Computed values

Q: What does rev-vdW-DF2 give for Si2H6(ads) on Si-terminated t-WSi2(112) with preadsorbed Si (14.5 nm⁻²) (1.24 nm² cell) (remark: the surface itself rearranges; the layer rearranges into a lower form than its reference; an adsorbed state may be short-lived; the search may have missed a lower arrangement of the layer)?
A: The largest Si-H bond length inside the adsorbate is 1.50 angstrom and the intra-adsorbate Si–Si bond length is 2.35 angstrom.

Task: estimate the RPBE//rev-vdW-DF2 result for the reaction SiH2Cl2* → SiHCl2* + H* on Si-terminated MnP-type RhSi(011) (axes b < a < c) precovered with 8.8 Cl per nm² (1.58 nm² cell) (remark: the layer rearranges into a higher form than its reference, and a lower one may exist; an adsorbed state may be short-lived).
Answer: reverse barrier referenced to the products adsorbed separately 0.91 eV

Task: estimate the rev-vdW-DF2//r²SCAN+rVV10 result for Sn(NMe2)4 adsorbed on aminated monoclinic HfO2(001), with 3.8 bridging NH2 and 3.8 bridging OH per nm² (coverage 0.95 per nm², reacted: SnC8H25N4 (with H from the surface, on Hf and N)) (remark: not checked against measurements; the surface is metastable, as it has a lower form; other products may be lower).
Answer: reactive adsorption energy relative to the gas-phase molecule (negative = exothermic) -1.11 eV

Q: What does PBEsol on r²SCAN geometries give for tungsten at the silicon position in Pd2Si (space group P-62m) (the lowest of the inequivalent sites) (remark: not checked against measurements)?
A: The solution energy of W relative to bulk W and bulk Si is 3.79 eV.

Task: estimate the r²SCAN+rVV10 result for a zinc cluster of 3 atoms on Ru(0001) precovered with a complete H layer in fcc threefold hollows (lowest form found, unreacted with the surface) (remark: this method missed its lab check).
Answer: island binding energy per atom with respect to well-separated adatoms (> 0 if bound) 0.48 eV, binding energy of one atom to the rest of the adsorbed cluster, relative to an isolated adatom (positive if bound) 0.74 eV, ΔE per atom relative to bulk metal 0.51 eV and average binding energy per atom of the supported cluster, free-atom reference (positive = bound) 1.18 eV

Q: What does transition-state theory on PBEsol with r²SCAN+rVV10's prefactor give for a single Al adatom at a close-packed step of Pt(100) (remark: the same calculation in r2SCAN+rVV10 missed its lab check on barriers)?
A: The adatom jump rate per path on the terrace at 25 °C is 2.9e-09 s⁻¹, the adatom jump rate per path on the terrace at 100 °C is 5.9e-05 s⁻¹, the adatom jump rate per path on the terrace at 250 °C is 4.9 s⁻¹ and the adatom jump rate per path on the terrace at 400 °C is 2700 s⁻¹.

Task: estimate the hybrid DFT (HSE06) result for the complex formed by tungsten at the hafnium position and lanthanum at the hafnium position in ZrHfO4 (space group Pc) (polar orthorhombic phase, Hf and Zr in alternate (001) planes, charge -2, spin 3/2, about C1 symmetry, nucleus: O with 1 W at 2.08 Å, 2 Zr at 2.10 to 2.14 Å and 1 La at 2.29 Å, 2.08 Å from the atom with the most spin).
Answer: principal component of A(¹⁷O) with the smallest absolute value 0.94 MHz, ¹⁷O principal hyperfine coupling constant (middle by magnitude) -1.73 MHz, largest-magnitude principal value of the ¹⁷O hyperfine tensor 4.30 MHz and A_iso^core(¹⁷O) 0.95 MHz

Q: What does ωB97M(2) with measured sublimation enthalpies give for the reaction WCl6(g) + 3 SiH4(g) → W(s) + 3 SiCl2(g) + 6 H2(g) (remark: the same calculation in ωB97M-V missed its lab check)?
A: The 298 K reaction enthalpy is 0.16 eV.

Q: What does rev-vdW-DF2 give for the band of the bend of NH bonded to three Al (mixed with the Mo-O stretch of O bonded to Mo; the lower in wavenumber of 2 such; one mode per cell) at the reacting site after the step N-H* + MoO2Cl2 → N-MoO2Cl* + HCl on (NH2 + H)/AlN(10-10) at full coverage (one NH2 atop each surface Al, one H atop each surface N) (0.9 nm² cell) (remark: the product may have lower forms)?
A: The harmonic normal-mode frequency is 955 cm-1.

Q: What does HSE06 on r²SCAN geometries give for an In atom (bonded to 4 O at 2.05 to 2.11 Å) in a-InZnO (In:Zn = 1:5) (defect-free, quenched sample 5) (remark: such values missed their lab check, which had only other elements; a learned potential made the glass)?
A: The indium-115 quadrupolar coupling C_Q is -222 MHz.

Task: estimate the DFT (r2SCAN) result for an O atom (bonded to 1 In and 2 Ga; 2.71 Å from the defect) at interstitial H (charge +1; as a hydroxyl; nearest metals Ga at 2.3 Å, Ga at 2.6 Å, In at 2.7 Å, Ga at 2.8 Å and In at 3.0 Å) in amorphous phase of In-Ga-Zn-O with 1:2:1 cation stoichiometry (remark: such values missed their lab check; a learned potential made the glass).
Answer: ¹⁷O C_Q 5.11 MHz and quadrupolar asymmetry parameter ηQ 0.43

Task: estimate the r²SCAN+rVV10 result for the reaction Al-O + HCl → Al-Cl + H-O of one molecule with one Al-O bond in Zr2Al2O7 in non-crystalline form (at one 1.78 Å bond picked for a low transition state, with the attacked Al bonded to 4 O, and the leaving O to 1 Al and 2 Zr at angles of 93° and 104° to the bond) (remark: this method missed its lab check on reaction energies; a learned potential made the glass; other bonds change too; the search is unsure in glasses with a metal; the molecule falls apart with no barrier; the attacked bond doesn't fully break).
Answer: product-state energy with the free molecule plus empty glass as the zero of energy (negative = more stable) -0.10 eV

Task: estimate the HSE06 ΔSCF result for an O atom (bonded to 2 Al at 1.78 to 1.81 Å and 1 In at 2.15 Å; 4.8 Å from the defect's centre; 1.2 Å into the amorphous Al2O3 from the interface) at an In dangling bond (backed by two P and one O) (charge +1; 0.9 Å into the InP from the interface) in a stack of Al2O3 on InP(001) with In termination (remark: atoms' shifts narrowly missed their lab check; one small model of the interface; includes a wider rearrangement of the stack).
Answer: O 1s CLS vs. mean BE inside defect-free a-Al2O3 0.48 eV

Task: estimate the DD-PBE0 on HSE06 geometries result for the complex formed by magnesium at the boron position and carbon at the boron position in c-BN (charge +1, spin 1/2, about Cs symmetry, nucleus: N with 3 B at 1.50 to 1.51 Å and 1 Mg at 1.83 Å, 3.02 Å from the atom with the most spin, mean of 2 alike).
Answer: ¹⁴N isotropic hyperfine coupling constant 1.39 MHz, nitrogen-14 anisotropic hyperfine parameter (A∥ − a)/2 2.43 MHz, quadrupolar coupling constant CQ for nitrogen-14 -3.06 MHz and N↑ − N↓ in the atom's Voronoi cell 0.039 electrons

Task: estimate the ωB97X-D3(BJ) result for an intermediate of the gas-phase ligand exchange Rh(EtCp)(CO)2 + AlCl3 → RhCl(CO)2 + Al(EtCp)Cl2 (singlet, with both the old and the new bonds).
Answer: Al–C distance (bond formed in the reaction) 2.02 angstrom and Al-C Mayer bond order (bond formed by the reaction) 0.95

Task: estimate the ωB97X-D3(BJ) result for gaseous Mo(N(CH3)2)Cp(CO)3.
Answer: molecular dipole moment 2.89 D

Q: What does r²SCAN on HSE06 geometries give for the complex formed by hydrogen at an interstitial site and zirconium at the aluminum position in alpha-Al2O3 (charge -1, spin 1/2, about C1 symmetry, nucleus: Al with 6 O at 1.82 to 1.98 Å, 3.63 Å from the atom with the most spin) (remark: the isotropic part lacks core polarization)?
A: The ²⁷Al Fermi contact coupling A_iso is 19.2 MHz and the ²⁷Al dipolar hyperfine coupling b (A∥ = a_iso + 2b) is 0.86 MHz.

Q: What does HSE06 on r²SCAN+rVV10 geometries give for tetragonal (P42/nmc) HfO2 with Al on 12.5% of the cation sites and W on 6.25% of the cation sites (stress-free, one quasi-random Hf26Al4W2O64 cell) (remark: not checked against measurements; the tetragonal cell is distorted, and is tetragonal only on average)?
A: The calculated energy gap (counting any defect levels) is 4.3 eV.

Q: What does DFT (r2SCAN) give for an additional iridium atom in the amorphous Zr2Al2O7 matrix (charge +3, mean over cells' lowest sites) (remark: a learned potential made the glass)?
A: The Bader charge of Ir is 1.31 e and the M_tot is 0.0 μB.

Q: What does DFT-PBEsol give for polar orthorhombic (Pca21) Hf0.25Zr0.75O2 with Sr on 6.25% of the cation sites and compensating vacancies on 3.12% of the O sites (stress-free, one quasi-random Zr23Hf7Sr2O62 cell) (remark: not checked against measurements)?
A: The average ion-clamped dielectric constant ε∞ is 5.28.

Task: estimate the r²SCAN on PBEsol geometries result for structurally amorphous Mo36Si24C40 (melt-quenched) (remark: some light atoms bonded to each other; a learned potential made the glass).
Answer: DOS(EF) 0.37 states/(eV atom)

Task: estimate the optB88-vdW//rev-vdW-DF2 result for the reaction CH3CH2CH3* → CH3CHCH3* + H* on Al/Cu-terminated θ-CuAl2(101) (remark: the same calculation in rev-vdW-DF2 missed its lab check).
Answer: energy barrier for the surface reaction from the adsorbed initial state 1.56 eV and ETS relative to the gas-phase reactant 1.21 eV

Q: What does PBE0-D3(BJ) on r²SCAN+rVV10 geometries give for the reaction Si-CH3 + HBr → Si-Br + CH4 of one molecule with one Si-CH3 bond in methylated silica glass (SiCOH) with three Si atoms per methyl group (simulation cell Si30C10O55H30) (at one 1.83 Å bond picked as typical, with the attacked Si bonded to 3 O and 1 C, and the leaving C to 3 H and 1 Si at angles of 110°, 111° and 111° to the bond) (remark: not checked against measurements; the glass is a bond-switching model)?
A: The pre-reactive complex energy relative to the separated reactants (free molecule and empty glass) is -0.12 eV.

Task: estimate the HISS result for interstitial hydrogen near the interface between amorphous La2O3 and the underlying amorphous HfO2 (2.6 Å into the amorphous HfO2 from interface 1, bonded to 1 O at charge +1, bonded to 1 Hf + 2 La at charge -1) (remark: one site in one model; a metastable level in HSE06; the H stays a proton, with its electrons on the stack's own atoms; not converged with the cell's size; a charge may be bound only by the small cell; the same calculation in HSE06 missed its lab check).
Answer: ε(+1/0) − E_VBM, a-La2O3 4.81 eV